tetragonal Ag1 La1 Y4 (space group P4/mmm, #123), Pd_Ag, 1/4 substitution by DFT-r2SCAN → substitution energy E_sub -1.1 eV
tetragonal Cu1 Hf4 Rh1 (space group P4/mmm, #123), Au_Cu, 1/4 substitution by MACE-MPA-0 (machine-learned potential) → substitution energy E_sub -0.7 eV
tetragonal C2 La1 Rh1 (space group P4_1, #76), Ni_Rh, 1/8 substitution by DFT-HSE06 → substitution energy E_sub 0.5 eV
K2NiF4-type Ca2SiO4 (space group I4/mmm), V substituting for Si, 1 in 9 by AM05 (remark: doubtful: it includes the strain energy of another functional's geometry) → substitution energy E_sub 1.3 eV
Sr2CdAsSb (space group Cmc21), Si substituting for Sb, 1 in 6 by DFT-PBEsol (remark: doubtful) → substitution energy E_sub 1.8 eV
L12 TiPd3 (space group Pm-3m, #221), W_Ti, 1/8 substitution by r2SCAN+rVV10 → substitution energy E_sub 3.6 eV
rhombohedral Li7 O6 Ta1 (space group R3, #146), Zn_Li (site 2 of 3), 1/14 substitution by DFT (LDA) (remark: doubtful: it includes the strain energy of another functional's geometry) → substitution energy E_sub 4.1 eV
VMoC (space group Pca21), S substituting for C, 1 in 8 by DFT-PBEsol → substitution energy E_sub 1.1 eV
η-Fe5Si3, Pt_Fe (15-fold site), 1/20 substitution by DFT-PBEsol → substitution energy E_sub -0.3 eV
monoclinic tungsten diarsenide (WAs2) (space group C2/m, #12), Li_W, 1/12 substitution by DFT-PBEsol → substitution energy E_sub -0.4 eV
trigonal Ba3 Ca1 O9 Rh2 (space group P-3m1, #164), F_O (next to 1 Rh), 1/18 substitution by r2SCAN+rVV10 (remark: doubtful: it includes the strain energy of another functional's geometry) → substitution energy E_sub -2.1 eV
monoclinic B6 P5 Sb1 (space group Cm, #8), Ge_P (site 4 of 5), 1/10 substitution by vdW-DF3-opt2 (remark: doubtful: it includes the strain energy of another functional's geometry) → substitution energy E_sub 1.8 eV
monoclinic Lu2 O4 Zn1 (space group C2/m, #12), Mg_Lu (site 2 of 2), 1/8 substitution by MACE-MPA-0 (machine-learned potential) → substitution energy E_sub 4.4 eV
trigonal Ba1 Ca1 Li2 P2 (space group P-3m1, #164), Rb_Ba, 1/4 substitution by DFT-r2SCAN → substitution energy E_sub 2.4 eV
rhombohedral Mg1 O4 V2 (space group R3m, #160), Au_Mg (4-fold site), 1/4 substitution by DFT-r2SCAN → substitution energy E_sub 6.4 eV
zincblende magnesium telluride, As_Te, 1/16 substitution by r2SCAN+D4 → substitution energy E_sub 2.3 eV
Ga5AlP4Sb2 (space group Pmm2), Se substituting for Sb, 1 in 8 by MACE-MPA-0 (machine-learned potential) → substitution energy E_sub -0.8 eV
La5Si3O (space group P63/mcm), S substituting for O, 1 in 4 by vdW-DF-cx (remark: doubtful: it includes the strain energy of another functional's geometry) → substitution energy E_sub 2.0 eV
hexagonal zirconium(II) oxide, Ga_Zr (6-fold site), 1/18 substitution by PET-MAD-S 1.6 (machine-learned potential) → substitution energy E_sub 3.6 eV
cubic ruthenia (RuO2) (space group Pa-3, #205), Rh_Ru, 1/8 substitution by BLYP (remark: doubtful: it includes the strain energy of another functional's geometry) → substitution energy E_sub 0.5 eV
monoclinic S4 Ta1 (space group C2/c, #15), I_S (site 4 of 4), 1/32 substitution by DFT (LDA) (remark: doubtful: it includes the strain energy of another functional's geometry) → substitution energy E_sub 0.0 eV
tetragonal ordered MgIn4.5Ga0.5 (space group P4/mmm, #123), Sn_Mg, 1/4 substitution by MACE-MPA-0 (machine-learned potential) → substitution energy E_sub 0.2 eV
rhombohedral ordered Hf1.5Zr0.5C (space group R-3m, #166), Nb_Hf, 1/12 substitution by DFT-HSE06 (remark: doubtful: it includes the strain energy of another functional's geometry) → substitution energy E_sub 0.4 eV
orthorhombic As4 La2 Ni3 Pt1 (space group C222, #21), Ag_Ni (5-fold site), 1/9 substitution by DFT (LDA) (remark: doubtful: it includes the strain energy of another functional's geometry) → substitution energy E_sub 1.4 eV